DFT results

PBEsol on r2SCAN geometries gives one impact of a neutral 50 eV Ar atom on H/Si(100)-(2×1) (two H per dimer, one on each atom) (incident at 75° from the normal, on a line that passes 1.61 Å from H 1.4 Å above the top and 0.75 Å from H 1.4 Å above the top, slab at 0 K, at the moment of the greatest force on the projectile) (remark: not checked against measurements; one trajectory, not a mean) a potential energy (relative to the slab at rest and the projectile far away) of 7.48 eV.
HSE06 on r2SCAN geometries predicts that one impact of a neutral 25 eV Kr atom on WSe2 (monolayer) (incidence along the surface normal, lateral distance 0.51 Å to an Se at the top and 1.48 Å to a W 1.7 Å below the top, slab temperature 0 K, at peak projectile force) (remark: not checked against measurements; one trajectory, not a mean) has a potential energy (relative to the slab at rest and the projectile far away) of 12.86 eV.
PBEsol on r2SCAN geometries predicts that one impact of a neutral 25 eV Ar atom on uncovered amorphous Al2O3 surface (at normal incidence, lateral offsets 0.79 Å from O (0.6 Å down from the top) and 0.88 Å from Al (1.2 Å down from the top), surface at 0 K, at F_max on the projectile) (remark: not checked against measurements; one trajectory, not a mean; a learned potential made the glass) has a potential energy (relative to the slab at rest and the projectile far away) of 13.12 eV.
r2SCAN+rVV10 on r2SCAN geometries predicts that one impact of a neutral 25 eV Ar atom on α-cristobalite SiO2(101) with 4.9 single silanols per nm², after adding 2.5 HF per nm² (incident along the normal, on a line that passes 1.30 Å from O 1.1 Å below the top and 0.26 Å from Si 2.1 Å below the top, slab at 0 K, at the moment of the greatest force on the projectile) (remark: not checked against measurements; one trajectory, not a mean) has a potential energy (relative to the slab at rest and the projectile far away) of 12.94 eV.
r2SCAN+rVV10 on r2SCAN geometries predicts that one impact of a neutral 15 eV Ar atom on free sheet of graphene (incident along the normal, aimed at a point 0.1 Å from the highest C atom, on a line that passes 0.10 Å from C at the top and 1.36 Å from C at the top, slab at 0 K, at the moment of the greatest force on the projectile) (remark: not checked against measurements; one trajectory, not a mean) has a potential energy (relative to the slab at rest and the projectile far away) of 8.30 eV.
r2SCAN+rVV10 on r2SCAN geometries gives one impact of a neutral 15 eV Ar atom on (100) face of TiN with no adsorbed species (incident along the normal, aimed at a point 0.1 Å from the highest Ti atom, on a line that passes 0.10 Å from Ti 0.2 Å below the top and 0.10 Å from N 2.2 Å below the top, slab at 0 K, at the moment of the greatest force on the projectile) (remark: not checked against measurements; one trajectory, not a mean) a potential energy (relative to the slab at rest and the projectile far away) of 9.66 eV.
RPBE on r2SCAN geometries gives one impact of a neutral 25 eV Ar atom on GaN(0001), with three Cl for every four top Ga atoms (incident along the normal, on a line that passes 1.42 Å from Cl 1.8 Å above the top and 0.16 Å from Ga 0.1 Å below the top, slab at 0 K, at the moment of the greatest force on the projectile) (remark: not checked against measurements; one trajectory, not a mean) a potential energy (relative to the slab at rest and the projectile far away) of 12.22 eV.
r2SCAN+rVV10 on r2SCAN geometries predicts that one impact of a neutral 5 eV O atom on clean (0001)-oriented ruthenium surface (perpendicular impact, aimed 0.77 Å laterally from a surface Ru at the very top and 1.30 Å from a deeper Ru 2.0 Å beneath the top, 0 K slab, at the instant of greatest force on the projectile) (remark: not checked against measurements; one trajectory, not a mean) has a potential energy (relative to the slab at rest and the projectile far away) of 2.13 eV.
r2SCAN+rVV10 on r2SCAN geometries predicts that one impact of a neutral 50 eV Ar atom on clean (111)-oriented copper surface (0° incidence along the surface normal, b = 1.39 Å and b = 1.43 Å for two top-layer Cu atoms, Ts = 0 K, when the projectile feels the largest force) (remark: not checked against measurements; one trajectory, not a mean) has a potential energy (relative to the slab at rest and the projectile far away) of 21.48 eV.
RPBE on r2SCAN geometries predicts that one impact of a neutral 50 eV Ar atom on rearranged form of bare β-Si3N4(0001) (incident at 55° from the normal, on a line that passes 0.82 Å from N 0.5 Å below the top and 1.53 Å from Si 1.9 Å below the top, slab at 0 K, at the moment of the greatest force on the projectile) (remark: not checked against measurements; one trajectory, not a mean) has a potential energy (relative to the slab at rest and the projectile far away) of 27.02 eV.
PBEsol on r2SCAN geometries predicts that one impact of a neutral 15 eV Ar atom on uncovered amorphous InGaZnO4 surface (0° incidence, aimed 0.1 Å from the midpoint of the widest opening between the uppermost atoms, line of flight 1.13 Å from an O atom lying 1.8 Å beneath the top and 1.83 Å from a Zn atom lying 2.4 Å beneath the top, T_slab = 0 K, at the force maximum on the projectile) (remark: not checked against measurements; one trajectory, not a mean; a learned potential made the glass) has a potential energy (relative to the slab at rest and the projectile far away) of 3.34 eV.
DFT (r2SCAN) gives one impact of a neutral 50 eV Ne atom on HfO2(-111) (monoclinic, clean surface) (at normal incidence, lateral offsets 0.80 Å from O (1.2 Å down from the top) and 1.59 Å from Hf (1.2 Å down from the top), surface at 0 K, at F_max on the projectile) (remark: not checked against measurements; one trajectory, not a mean) a potential energy (relative to the slab at rest and the projectile far away) of 17.70 eV.
RPBE on r2SCAN geometries predicts that one impact of a neutral 25 eV Ar atom on initially bare W(110), after adding 14.2 F per nm² (incident along the normal, aimed at a point 0.1 Å from the middle of the widest gap between the top atoms, on a line that passes 1.92 Å from F 1.6 Å above the top and 1.74 Å from F 1.2 Å above the top, slab at 0 K, at the moment of the greatest force on the projectile) (remark: not checked against measurements; one trajectory, not a mean) has a potential energy (relative to the slab at rest and the projectile far away) of 17.98 eV.
RPBE on r2SCAN geometries gives one impact of a neutral 50 eV Ar atom on MoS2 (monolayer) (target at 0 K, bombarded at 75° to the normal, line of incidence 1.74 and 1.81 Å from two S atoms in the top surface plane, when the incident particle experiences the largest force) (remark: not checked against measurements; one trajectory, not a mean) a potential energy (relative to the slab at rest and the projectile far away) of 4.32 eV.
DFT (r2SCAN) predicts that one impact of a neutral 15 eV Ar atom on clean Ge(100)-p(2×2) with buckled dimers (0° incidence, aimed 0.1 Å from the midpoint of the widest opening between the uppermost atoms, line of flight 1.88 Å from a Ge atom lying 1.6 Å beneath the top and 0.26 Å from another Ge atom lying 3.0 Å beneath the top, T_slab = 0 K, at the force maximum on the projectile) (remark: not checked against measurements; one trajectory, not a mean) has a potential energy (relative to the slab at rest and the projectile far away) of 10.80 eV.
DFT (r2SCAN) gives one impact of a neutral 25 eV H atom on WS2 (monolayer) (incidence along the surface normal, lateral distance 0.49 Å to an S at the top and 1.42 Å to a W 1.6 Å below the top, slab temperature 0 K, at peak projectile force) (remark: not checked against measurements; the pseudopotentials make the closest collision's repulsion too low; one trajectory, not a mean) a potential energy (relative to the slab at rest and the projectile far away) of 23.14 eV.